Crystal  Space group  Case  Functional  Remark  Result
tetragonal Au₄BCu₂Sc₂  I4/mmm  -  MS1  -  calculated band gap 0.00 eV
tetragonal F₆InK₂Na  I4/m  -  r2SCAN  -  volume 15.4 Å³ per atom
monoclinic CaCd₂Na₂Te₄  C2/m  -  MACE-MPA-0 (machine-learned potential)  without LO-TO splitting  top optical phonon 183 cm⁻¹
In3Al4Sb7  R3m  -  PET-OMAD-S (machine-learned potential)  -  elastic constant C44 21.57 GPa; Poisson's ratio (Hill average) 0.273; Vickers hardness (empirical estimate) 3.688 GPa; longitudinal speed of sound in a polycrystal 3.978 km/s; transverse speed of sound in a polycrystal 2.224 km/s; elastic Debye temperature 233.8 K
rhombohedral BrIPb  R3̄m  (0001) biaxial strain, ε = +2%  r²SCAN+D3(BJ)  -  energy relative to the unstrained cell 2.607 meV/atom; mean in-plane stress, positive in tension 0.523 GPa
monoclinic IrN₂  P2₁/c  -  HSE06  -  volume 9.0 Å³ per atom
tetragonal BaGaPtSn₂  I4mm  -  PBEsol  -  bulk modulus 70 GPa
monoclinic Ba₂CaO₆W  C2/m  -  r2SCAN  -  mean distance from Ba to its 12 nearest neighbours 2.980 Å
2H-NbS2  P63/mmc  +1.2% biaxial strain in the (0001) plane  r²SCAN+rVV10  -  density of states within about 0.2 eV of the Fermi level 0.948 states/eV per atom; energy relative to the unstrained cell 4.459 meV/atom; mean in-plane stress, positive in tension 2.860 GPa
monoclinic MnTe₅  P2/m  -  PBEsol  -  bulk modulus 31 GPa
NaLi2As  R3m  -  r2SCAN  -  volume 20.7 Å³ per atom
orthorhombic Au₂Pt  Immm  -  vdW-DF  -  density of states within about 0.2 eV of the Fermi level 0.419 states/eV per atom; mean Fermi velocity 7.395 10⁵ m/s; Drude plasma energy (mean over directions) 6.114 eV; resistivity times mean free path, ρλ (mean over directions) 11.32 10⁻¹⁶ Ω m²
tetragonal Pd₂PtV  P4/mmm  -  SevenNet-l3i5 (machine-learned potential)  -  elastic constant C44 100.3 GPa; Poisson's ratio (Hill average) 0.329; longitudinal speed of sound in a polycrystal 4.851 km/s; transverse speed of sound in a polycrystal 2.452 km/s; elastic Debye temperature 332.0 K
rhombohedral In₂MgO₆Zn₂  R3m  -  r2SCAN  without LO-TO splitting  top optical phonon 705 cm⁻¹
trigonal CdMg₂O₃  P3̄m1  (101̄0) biaxial strain, ε = +0.8%  PET-MAD-S 1.6 (machine-learned potential)  -  energy relative to the unstrained cell 1.288 meV/atom; mean in-plane stress, positive in tension 2.438 GPa
tetragonal Al₃V₂  P4/m  using the Ti₂Al₃ cell parameters  PBEsol  -  resistivity at 300 K 64.1 μΩ cm